Computed values

Substitutional strontium (Sr_Si) in silicon (q = +1, S = 1/2, Sr displaced from the lattice site) was studied in PBEsol (remark: rough, as its spin state depends on the k-points; rough, as an atom is too loosely held to be harmonic; rough, as it relaxed to another structure than r2SCAN's; that move may be an artifact of one k-point; sensitive to a small gap between the defect's levels), where its Sr–Si bond-stretching force constant (closest Si atom among the neighbours of Sr and of its original site) equals 3.6 eV/Å², its Sr–Si stretching force constant for the 2nd nearest Si atom among the neighbors of Sr and of its initial site equals 2.7 eV/Å², its longitudinal spring constant between strontium and its 3rd through 4th nearest silicon atoms among the neighbors of its relaxed and initial positions equals 2.8 eV/Å² and its stretching constant k(Sr–Si) for the 5th–6th nearest Si among atoms neighboring Sr or its starting site equals 1.5 eV/Å².